Within GGA-PBEsol, polar orthorhombic (Pca21) HfO2 with Al on 6.25% of the cation sites and Ta on 6.25% of the cation sites (clamped to the polar phase's (001) plane at 0% biaxial strain, in its own lowest orientation, one quasi-random Hf28Al2Ta2O64 cell) (remark: not checked against measurements) is found to have a pseudocubic lattice parameter, shortest axis of 4.981 Å, a middle pseudocubic lattice parameter of 5.020 Å and a length of the longest pseudocubic cell edge of 5.230 Å.

A surface Ir atom (bonded to 9 Ir, and to C of the adsorbate; 0.1 Å above the adsorbate-free surface's top heavy atom) beside intact adsorbed RuCp2 on clean (111) surface of iridium (0.98 nm⁻² coverage) was studied in r2SCAN on r2SCAN+rVV10 geometries (remark: partly dissociated, with a bond stretched by over 18%; at best metastable, as a reacted form is lower), where its Bader effective charge of iridium in the ground state equals 0.06 e and its final-state Bader charge of Ir, including the core-hole charge equals -0.11 e.

Within r²SCAN, a Ga atom (bonded to 4 O; 3.46 Å from the defect) at an O vacancy holding one H (charge -1; as H on metal; the missing O was bonded to 1 In and 2 Ga; nearest metals Ga at 1.7 Å, In at 2.0 Å, Ga at 3.0 Å, Ga at 3.5 Å and Ga at 3.5 Å) in amorphous indium gallium oxide with an atomic In:Ga ratio of 1:1 (remark: not checked against measurements; a learned potential made the glass; it may ionize in a larger cell; metals trap two of the electrons, and in HSE06 such forms are almost never as stable as charge +1; includes a lasting rearrangement of the glass; without the cell's charged background, about 0.2 eV higher per unit of positive charge; with the core hole its sign may differ) is found to have an initial-state ΔBE(Ga 1s) vs. the Ga mean in the defect-free film of 0.15 eV and a Ga 1s binding energy shift without final-state effects, relative to the same atom in the absence of the defect of 0.16 eV.

a short-circuited Pt(111)/wurtzite AlN(0001)/Pt(111) capacitor (8 cation planes thick, fcc Pt strained to fit the film, abrupt single-domain model, with 1/3 N removed for each outermost cation at its top interface, polarized away from the top interface) was studied in PBEsol on r2SCAN+rVV10 geometries (remark: not checked against measurements; an electrode reconstructed; an electrode reconstructed in the reference capacitor), where its n-type Schottky barrier shift at the top interface with respect to the stoichiometric case equals -0.55 eV.

rutile GeO2 (P42/mnm) with Ti on 4.17% of the Ge sites (1.5×10²¹ cm⁻³) (periodic array of neutral dopants, at the undoped r2SCAN lattice, no spin-orbit coupling) was studied in TASK on r2SCAN geometries (remark: not checked against measurements), where its centroid of the second-lowest Ti d resonance in the conduction band, measured from the valence band maximum equals 6.19 eV, its E_min − E_VBM of the second-lowest Ti d level in the conduction band equals 5.82 eV, its upper band edge of the 2nd-lowest Ti d level in the CB above the VB edge equals 6.58 eV, its occupation of the second-lowest Ti d level in the conduction band equals 0.0 % and its Ti-projected weight of the second-lowest Ti d level within the conduction band equals 46 %.

Within r2SCAN ΔSCF on r2SCAN+rVV10 geometries, an Al atom (in C2H6Al; bonded to 2 C, and to 4 W of the surface) of the adsorbed product of the step AlHMe2 → AlMe2* + H* on clean (110) surface of tungsten (0.88 nm⁻² coverage) (remark: its lab check passed, but had no case like this; its calibration, in a metal, may not carry over; the product may have lower forms) is found to have an Al 2p3/2 binding energy (referenced to the Fermi level, calibrated to one measured line) of 72.24 eV.

The C_B–Si_B center in zinc-blende BN (global-minimum configuration found for each charge state) was studied in r²SCAN (remark: the pair may not be bound; not checked against measurements), where its relaxation volume at charge +2, Fermi level at the top of the valence band equals 6.2 Å³, its Ω_rel for q = +2 with E_F at the conduction-band minimum equals 7.3 Å³, its lower bound over defect orientations of the formation energy change per unit tensile biaxial strain in the (001) plane, charge +2, Fermi level at VBM equals -248 meV/%, its (dE_f/dε_∥)_max over orientations, (001) biaxial strain, tension positive, q = +2, E_F = E_VBM equals -233 meV/%, its dE_f/dε for uniaxial stress ∥ [110] (ε > 0 in tension, q = +2, E_F = E_VBM, min. over orientations) equals -127 meV/% and its maximum strain derivative of the defect formation energy over orientations, uniaxial tension along [110], charge state +2, Fermi level at the VBM equals -114 meV/%.

the aqueous oxidation of the Si-Si bond of SiH2(NH2)-SiH3 (a cluster model of silicon-rich nitride) by H2O2 (reactants plus 3 explicit H2O, etchant conc. 1 M, multistep oxidative route) was studied in ωB97M-V/SMD//B3LYP-D4 (remark: this method missed its lab check; no saddle was found, so a constrained structure stands in for it), where its ΔG‡(TS1) vs. separated reactants (Si–O formation, 25 °C) equals 58.3 kJ/mol.

An O atom (neighbours In at 2.06 Å (which has 6 O), In at 2.11 Å (6 O), In at 2.20 Å (6 O), In at 2.27 Å (5 O)) in amorphous In-Ga oxide (In:Ga = 3:1) (defect-free, quenched sample 5, 1 eV broadening, energy scale calibrated to ZnO's measured peak) was studied in r2SCAN with a full core hole (remark: such values missed their lab check; a learned potential made the glass), where its photon energy at which the O K-edge absorption cross section first reaches 0.25 Mb equals 532.03 eV, its centroid energy of the O K-edge absorption spectrum between 528 and 548 eV equals 538.35 eV, its oxygen K-edge absorption peak energy (1st of 2 peaks) equals 534.0 eV and its O K-edge photoabsorption peak location (no. 2 of 2) equals 537.0 eV.

the reaction Rh(acac)(cod)* → Rh(cod)* + acac* on Rh(111) precovered with 10.2 Si per nm² (1.57 nm² cell, acac: acetylacetonate, cod: 1,5-cyclooctadiene) was studied in RPBE//rev-vdW-DF2 (remark: only an estimate, as no saddle converged), where its transition-state level on the energy profile, with the gas-phase reactant as zero equals -1.09 eV.

Within r2SCAN ΔSCF on r2SCAN+rVV10 geometries, a C atom (bonded to 2 H, N and C; one of 2 alike) of intact adsorbed ethylenediamine on clean (111) surface of copper (1.14 nm⁻² coverage) (remark: not checked against measurements; the hole is probably overscreened in this small cell) is found to have a core-level C 1s binding-energy shift (relative to C bonded to 2 H, N and C in gaseous ethylenediamine, after adding the adsorbate-free surface's work function) of 0.29 eV.

Within LDA, Ba,W-codoped polar orthorhombic Hf0.5Zr0.5O2 (Pca2₁) with 3.12% Ba and 3.12% W on the cation sites (fully relaxed, one Hf15Zr15BaWO64 special quasirandom structure (SQS), single-domain, x_1 along the long axis and x_3 along P, with P referenced to fluorite) (remark: not checked against measurements) is found to have an elastic constant C44 of 86 GPa, an elastic constant C55 of 88 GPa and an elastic constant C66 of 125 GPa.

Within r2SCAN+rVV10, AlEt3 adsorbed on bare wurtzite ZnO(10-10) (coverage 0.75 per nm², intact) (remark: not checked against measurements; counts from the monomer, though the vapour can be largely dimers) is found to have an adsorption energy (negative if bound) of -2.96 eV.

Cr on La's site in hexagonal La2O3 (P-3m1) (charge -1, spin 2, about C1 symmetry, nucleus: O with 3 La at 2.27 to 2.34 Å, 3.29 Å from the atom with the most spin) was studied in HSE06, where its oxygen-17 hyperfine interaction tensor eigenvalue closest to zero equals -1.04 MHz, its principal component of A(¹⁷O) with the second-largest magnitude equals -1.04 MHz, its oxygen-17 hyperfine interaction tensor eigenvalue farthest from zero equals -2.50 MHz and its core contribution to the ¹⁷O Fermi contact term equals 0.20 MHz.

Within PBEsol on rescaled r2SCAN geometries, a free-standing 1.49 nm diameter [10-10] nanowire of WC (P-6m2) (84 atoms per repeat, as W42C42) (remark: functionals differ widely on its moments) is found to have a largest atomic moment, m_max of 0.00 Bohr magnetons.

Within HISS, the Hf_Al–H_i center in corundum (Al2O3) (total magnetization (μB): 0 for q = 0, 1 for q = -1) (remark: this method missed its lab check) is found to have a transition level ε(0/-) measured from the VBM of 8.21 eV and a transition level ε(0/-) measured down from the CBM of 1.23 eV.

A Ga atom (bonded to 4 O; 3.00 Å from the defect) at an O vacancy (charge +2; the missing O was bonded to 1 In and 2 Ga; nearest metals Ga at 2.1 Å, In at 2.1 Å, Ga at 2.6 Å, Ga at 3.0 Å and In at 3.5 Å) in amorphous phase of In-Ga-Zn-O with 1:4:1 cation stoichiometry was studied in r²SCAN (remark: not checked against measurements; a learned potential made the glass; without the cell's charged background, about 0.2 eV higher per unit of positive charge; with the core hole its sign may differ), where its initial-state ΔBE(Ga 1s) vs. the Ga mean in the defect-free film equals -0.19 eV and its Ga 1s binding energy shift without final-state effects, relative to the same atom in the absence of the defect equals -0.04 eV.

Within r2SCAN+rVV10//rev-vdW-DF2, oxygen adatom layer on the aluminum-terminated Ni2Al3(10-11) surface (surface cell area 1.21 nm²) (remark: not checked against measurements; the surface itself rearranges; lies above a mixture of thinner and denser layers in rev-vdW-DF2; may be far too high, as forms that rebuild the surface were set aside) is found to have a mean reaction energy per adsorbate for forming the adlayer from O2(g), at 14.1 nm⁻² of -4.49 eV.

Within LAK on r2SCAN geometries, an O atom (bonded to 3 Ga; 1.72 Å from the defect) at interstitial H (charge +1; as a hydroxyl; nearest metals Ga at 2.4 Å, Ga at 2.5 Å, Zn at 2.5 Å, Ga at 2.6 Å and Ga at 3.4 Å) in amorphous Ga-Zn oxide (Ga:Zn = 2:1) (remark: such values missed their lab check; a learned potential made the glass; includes a lasting rearrangement of the glass) is found to have a ¹⁷O NMR quadrupolar coupling parameter C_Q of -4.70 MHz.

adsorbed Al(C2H5) on Al-terminated NiAl(100) was studied in r2SCAN+rVV10//rev-vdW-DF2 (remark: the same calculation in rev-vdW-DF2 missed its lab check), where its formation energy w.r.t. Al(s) + CH4(g) + H2(g) equals 0.34 eV.

Within HSE06, near-interface V_Ga, fully strained (pseudomorphic) Al0.25Ga0.75N on GaN(0001) (interface 1 (Ga-polar (0001) GaN vs Al0.25Ga0.75N), 4.2 Å into Al0.25Ga0.75N, 4 N nearest neighbours) (remark: one site in one model; a metastable level; the defect moves or rebonds away from this site; not converged with the cell's size; this method missed its lab check) is found to have a thermodynamic charge-state transition energy (+3/+2) from the valence band top of GaN of 1.06 eV, a (+3/+2) charge transition level below the CBM of GaN of 2.15 eV, a thermodynamic charge-state transition energy (+3/+2) from the valence band top of Al0.25Ga0.75N of 1.23 eV and a (+3/+2) charge transition level below the CBM of Al0.25Ga0.75N of 2.48 eV.

a slab model of the orthorhombic Pca21 ZrO2 (100) surface (free-standing, 6 cation layers) (polar along c, 1×2 lateral cell, bare faces, Nb–N co-doping (1 Nb for Zr, 1 N for O) per 51 Å², at the outermost cation layer) was studied in one-shot HSE06 on r2SCAN+rVV10 orbitals and geometries (remark: not checked against measurements; the k-mesh can miss a band edge), where its ionization potential (IP) at the face nearest the dopants equals 7.93 eV, its ionisation energy of the far face equals 8.13 eV, its electron affinity of the surface near the dopants equals 3.36 eV, its electron affinity χ on the far side of the film equals 3.57 eV and its calculated bandgap energy (counting any surface states) equals 4.6 eV.

An In atom (bonded to 6 O at 2.09 to 2.56 Å) in amorphous phase of In-Ga-Zn-O with 3:2:1 cation stoichiometry (quenched sample no. 5, free of defects) was studied in LAK on r2SCAN geometries (remark: such values missed their lab check, which had only other elements; a learned potential made the glass), where its ¹¹⁵In quadrupolar coupling constant C_Q equals -212 MHz.

Diffusion of Y-site Be via Y vacancies in cubic Y2O3 (path: the lowest for long-range travel, charge -4) was studied in HSE06 (remark: the pair may not be bound; not checked against measurements), where its diffusion energy barrier equals 2.34 eV.

Within HSE06, the Ce_Ga defect in CuAu-I GaAlAs2 (chemically ordered alloy, elemental reservoirs (Δμ_i = 0 for all species)) (remark: a hybrid suits this metal reservoir poorly; not checked against measurements) is found to have a defect formation energy at mid-gap of -0.71 eV, a most stable charge state with the Fermi level at midgap of 0.00 e and a formation energy at the VBM for charge state 0 of -0.71 eV.

Within HSE06 ΔSCF on r2SCAN+rVV10 geometries, a Cl atom (bonded to Ga of the surface) of reacted SiCl4 (split into Cl3Si (on As) and Cl (on Ga)) on clean In0.5Ga0.5As(110) surface (0.69 nm⁻² coverage) (remark: its lab check passed, but had no case like this; the alloy is an ordered stand-in; other products may be lower) is found to have a BE(Cl 2p3/2) relative to E_vac of the surface prior to adsorption (single-line experimental calibration) of 202.73 eV.

Within r²SCAN, an H atom (neighbours In at 1.83 Å (which has 5 O), In at 1.96 Å (5 O); nearest O at 2.52 and 2.53 Å) at an O vacancy with one H 3.3 Å away (charge -1; as H on metal; the missing O was bonded to 3 In; the metals nearest to the vacant site are In at 1.4 Å, In at 1.9 Å, In at 2.3 Å, In at 3.1 Å and In at 3.8 Å) in non-crystalline In2O3 (remark: such values missed their lab check, which had only other elements; a learned potential made the glass; metals trap two of the electrons, and in HSE06 such forms are almost never as stable as charge +1) is found to have a C_Q(²H) of 0.063 MHz and an EFG tensor asymmetry of 0.23.

One He atom in glassy As2Se3 (in the limiting constriction of one cell, whose centre lies 2.47 Å from the nearest atom of the undistorted network, shortest contact 2.77 Å for He···As) was studied in transition-state theory on r2SCAN+rVV10 (remark: not checked against measurements; a learned potential made the glass; uncertain by an order of magnitude or more; a real film may be far more permeable), where its log_10 of the 25 °C dilute-gas permeability through that cell, expressed in mol s⁻¹ m⁻¹ Pa⁻¹ equals -18.9, its log_10 of the 200 °C dilute-gas permeability through that cell, expressed in mol s⁻¹ m⁻¹ Pa⁻¹ equals -16.6 and its log_10 of the 400 °C dilute-gas permeability through that cell, expressed in mol s⁻¹ m⁻¹ Pa⁻¹ equals -15.5.

Within rev-vdW-DF2, the band of the antisymmetric Ti-O stretch of OH bonded to three Ti (8 modes per cell) on TiN(111), with a full layer of O in the places of the next N, and H on one O in three (0.9 nm² cell) (remark: not checked against measurements; an idealized termination) is found to have an infrared intensity I_⊥ (per cell, field perpendicular to the surface plane) of 0.0 km/mol.

A C atom (in C6H14N; bonded to 3 H and C; one of 4 alike) of the adsorbed product of the step SiH3* → SiH2* + H* (earlier: SiH3(NiPr2) dissociates at its bond to NiPr2) on pristine (101) facet of anatase TiO2 (0.86 nm⁻² coverage) was studied in r2SCAN ΔSCF on r2SCAN+rVV10 geometries (remark: not checked against measurements; the product may have lower forms), where its C 1s XPS chemical shift referenced to the C atom bonded to C and 3 H in the free SiH3(NiPr2) molecule equals -0.70 eV, its initial-state contribution to the C 1s core-level shift relative to C bonded to 3 H and C in gas-phase SiH3(NiPr2) equals 0.46 eV and its final-state contribution to the C 1s core-level shift relative to C bonded to 3 H and C in gas-phase SiH3(NiPr2) equals -1.16 eV.

Within HSE06-D3(BJ) on r2SCAN+rVV10 geometries, double-layer WSSe with AbA BcB stacking order and Se-terminated outer surfaces (planes Se, W, S, S, W, Se) (P = 1 GPa along the layer normal, ABC notation starting at the bottom, uppercase for anion sites) (remark: not checked against measurements) is found to have an electrostatic potential jump from the vacuum below to the vacuum above of -73.7 mV.

an O interstitial defect near the Al2SiO5–GaN(0001) interface (GaN(000-1) N-face/amorphous Al2SiO5, interface 2, 1.3 Å into the Al2SiO5, bonds to 2 Al + 1 Si (q = +2), to 3 Al (q = -2)) was studied in r²SCAN (remark: one site in one model; the defect moves or rebonds away from this site; its depth differs with its charge; the same calculation in HSE06 missed its lab check), where its effective U for charge state 0 equals 2.20 eV.